RuMnCo2Sc2Ge4 in C222 | MACE-MPA-0 (machine-learned potential) (remark: not the ground state) | K_0: 114 GPa
MoV in Cmmm | r2SCAN meta-GGA | K_0: 234 GPa
HgMg3Se2Te2 in R3m | DFT (PBEsol) | K_0: 42 GPa
ZnAu2InBa in I-4m2 | DFT (PBEsol) | K_0: 66 GPa
Pt2B in Pnnm | PET-OMat-S (machine-learned potential) | K_0: 226 GPa
NbAsP in C2/m | SevenNet-0 (machine-learned potential) | K_0: 120 GPa
Nb5Ag in P4/mmm | PET-OMat-S (machine-learned potential) | K_0: 151 GPa
TiMnGa in I4mm | HSE06 hybrid DFT | K_0: 168 GPa